r2SCAN meta-GGA predicts that CoRhCl6 (R-3) has an average volume per atom of 20.2 Å3/atom.
MACE-MPA-0+D3(BJ) (machine-learned potential) gives AuGaOS (P2_1/c) an average volume per atom of 17.6 Å3/atom.
DFT (PBEsol) gives Zr3Fe2Rh (P4/mmm) an average volume per atom of 16.0 Å3/atom.
r2SCAN meta-GGA predicts that TiCr2Co9 (P4/mmm) has an average volume per atom of 10.5 Å3/atom.
DFT (PBEsol) predicts that Y2MnCo3 (R-3m) has an average volume per atom of 14.7 Å3/atom.
DFT (PBEsol) predicts that Hf3TaTi4 (P4/mmm) has an average volume per atom of 18.6 Å3/atom.
DFT (PBEsol) gives HfNiAl (P-62m) an average volume per atom of 15.2 Å3/atom.
r2SCAN meta-GGA gives CrPt2 (Cm) (remark: doubtful) an average volume per atom of 15.2 Å3/atom.